Computed values

A substitutional Zn impurity at the Cu site in Cu3Na2KP2 (space group R-3m, rhombohedral) (site fraction 1/12) was studied in MACE-MPA-0 (machine-learned potential), where its substitution energy equals 0.16 eV.

Within PET-MAD-S 1.6 (machine-learned potential), a substitutional Si impurity at the As site (site 2 of 6) in GaIn6As6Sb (space group Cm, monoclinic) (site fraction 1/18) is found to have a substitution energy of 1.43 eV.